DFT results

BaSrCd2Bi2H2 (P2_1/m, no. 11), periodic 2/2 multilayer by M08-SO (remark: doubtful) -> extinction coefficient at 589 nm 0.000